First-principles data

When the band of the O-H stretch of OH bonded to Si (one mode per cell) at the reacting site after the step Zr-O-H* + HfCl4 → Zr-O-HfCl3* + HCl (earlier: ZrCl4 binds at O-H and loses Cl as HCl, then H2O replaces the grafted group's Cl with OH, releasing HCl (three times)) on hydroxylated α-cristobalite SiO2(101) (single silanols, 4.9 OH/nm²) (A_cell = 1.6 nm²) is calculated with r2SCAN+rVV10 (remark: such values missed their lab check in r2SCAN+rVV10; the product may have lower forms), the harmonic wavenumber is 3809 1/cm, the anharmonic vibrational frequency in the Morse approximation is 3621 1/cm and the harmonic wavenumber with deuterium substituted for hydrogen is 2774 1/cm.
When the band of the symmetric Al-O stretch of OH bonded to two Al (one mode per cell) at the reacting site after the step O-H* + (O)2HfCl2* → (O)3HfCl* + HCl (earlier: HfCl4 binds at O-H and loses Cl as HCl, then the grafted group loses Cl as HCl to another O-H) on hydroxylated α-Al2O3(0001) slab bearing 15.3 bridging OH per square nanometer of surface (A_cell = 1.4 nm²) is calculated with r2SCAN+rVV10 (remark: such values missed their lab check in r2SCAN+rVV10; the product may have lower forms; less sure, as it couples to atoms that were held), the harmonic wavenumber is 648 1/cm.
We ran PBEsol at r2SCAN's lattice on the H-N pair (H(i)–N(C)) in 3C-SiC (F-43m, No. 216) (3C polytype, charge 0, C2v symmetry, local vibrational mode: the 3rd highest of 4) and found that its harmonic wavenumber is 1332 1/cm.
We ran DFT-PBEsol on the band of the bend of CH bonded to two C and Ru (the 7th highest in wavenumber of 7 such; one mode per cell) at the reacting site after the step C5H5* → C5H4* + H* (earlier: Cp is adsorbed alone) on bare Ru(0001) (1.0 nm² cell) (remark: such values missed their lab check in r2SCAN+rVV10; the product may have lower forms) and found that its harmonic wavenumber is 684 1/cm.
We ran rev-vdW-DF2 on the band of the rock of CH3 bonded to C (the highest in wavenumber of 4 such; one mode per cell) at the reacting site before the step O-AlMe(OiPr)* + H2O → O-Al(OH)(OiPr)* + CH4 (earlier: AlMe2(OiPr) monomer binds at O-H and loses Me as CH4) on amorphous InGaZnO4 with 6.9 OH per nm² (1.2 nm² cell) (remark: such values missed their lab check in r2SCAN+rVV10; one small patch, and a learned potential made the glass) and found that its harmonic wavenumber is 1163 1/cm.
We ran rev-vdW-DF2 on the band of the antisymmetric C-H stretch of CH2 bonded to C and Rh (one mode per cell) at the reacting site after the step ZnEt2 → ZnEt* + Et* on bare Rh(111) (1.0 nm² cell) (remark: such values missed their lab check in r2SCAN+rVV10; the product may have lower forms) and found that its harmonic wavenumber is 2971 1/cm.
We ran rev-vdW-DF2 on the band of the C-C stretch of CH3 bonded to C (mixed with the C-C stretch of C bonded to three C and Ru; the lower in wavenumber of 2 such; one mode per cell) at the reacting site after the step Ru(dmbd)(CO)3 → Ru(dmbd)(CO)2* + CO* (dmbd = 2,3-dimethylbutadiene) on bare Al(111) (1.1 nm² cell) (remark: such values missed their lab check in r2SCAN+rVV10; the product may have lower forms) and found that its harmonic wavenumber is 718 1/cm.
When the Si-Sc pair (Si(Zr)–Sc(Zr)) in baddeleyite (ZrO2) (charge -1, C1 symmetry, local vibrational mode: the highest of 3) is calculated with RPBE at r2SCAN's lattice (remark: its lab check passed, but had no case like this), the harmonic wavenumber is 865 1/cm.
We ran DFT-r2SCAN on the N-B pair (N(i)–B(Ga)) in wurtzite GaN (P63mc, No. 186) (charge +3, Cs symmetry, local vibrational mode: the 13th highest of 13, in a phonon gap) (remark: its lab check passed, but had no case like this) and found that its harmonic wavenumber is 357 1/cm and its ω_harm (defect B: ¹¹B → ¹⁰B) is 358 1/cm.
We ran DFT-PBEsol on the band of the antisymmetric N-H stretch of weakly hydrogen-bonded NH2 bonded to Si (one mode per cell) at the reacting site after the step N-H* + RuCp2 → N-Ru(C5H5)* + CpH on β-Si3N4(0001) with 6.0 NH2 and 6.0 NH per nm² (1.5 nm² cell) (remark: such values missed their lab check in r2SCAN+rVV10; the product may have lower forms) and found that its harmonic wavenumber is 3474 1/cm.
We ran rev-vdW-DF2 on the band of the Hf-O stretch of O bonded to three Hf and Si (mixed with the skeletal bend at Si bonded to two Cl, two O and Si; one mode per cell) at the reacting site after the step O-H* + Si2Cl6 → O-Si(SiCl3)Cl2* + HCl (SiCl3 = trichlorosilyl) on hydroxylated monoclinic HfO2(-111), with 2.3 terminal OH and 2.3 bridging OH per nm² (1.3 nm² cell) (remark: such values missed their lab check in r2SCAN+rVV10; the product may have lower forms; less sure, as it couples to atoms that were held) and found that its harmonic wavenumber is 439 1/cm.
We ran r2SCAN+rVV10 on the band of the rock of BH2 bonded to Si (one mode per cell) at the reacting site after the step BH3(g) → BH2* + H* (at the two atoms of one dimer (bare Si and bare Si)) on clean Si0.5Ge0.5(001)-2×1 (2.5 nm² cell) (remark: the product may have lower forms) and found that its harmonic wavenumber is 593 1/cm and its harmonic wavenumber with deuterium substituted for hydrogen is 479 1/cm.
We ran HSE06 at r2SCAN's lattice on N on P's site next to O on P's site in zinc-blende GaP (F-43m) (charge 0, Cs symmetry, local vibrational mode: the 3rd highest of 5) and found that its harmonic frequency calculated in the 64-atom host supercell with one k-point is 473 1/cm.
We ran RPBE at r2SCAN's lattice on the H-Ti pair (H(i)–Ti(Mg)) in Mg1 O1 (Fm-3m, No. 225) (charge 0, C3v symmetry, local vibrational mode: the highest of 2, mainly a stretch of Ti-H) and found that its harmonic wavenumber is 2028 1/cm.
We ran DFT-PBEsol on the band of the C-H stretch of CH3 bonded to O (the highest in wavenumber of 3 such; one mode per cell) at the reacting site before the step OMe* + H* → MeOH (earlier: MeOH dissociates at a bond to H) on Ir(111) with no preadsorbed species (A_cell = 1.0 nm²) (remark: such values missed their lab check in r2SCAN+rVV10) and found that its harmonic wavenumber is 2946 1/cm.
When the vacancy-C pair (V(P)–C(P)) in zinc blende InP (charge 0, C1 symmetry, local vibrational mode: the 3rd highest of 3, mainly a stretch of In-C) is calculated with RPBE at r2SCAN's lattice, the harmonic frequency calculated in the 64-atom host supercell with one k-point is 472 1/cm.